Simulation summary

At the PBE+U level, NaBa2Mn3O6 (Fmmm) shows an a of 8.532 angstrom, a cell length b of 11.57 angstrom and a length of lattice vector c of 14.88 angstrom.
At the PBE+D3(BJ) level, ZnSiN2 (P-6m2) shows a volume of 11.5 Å^3/atom.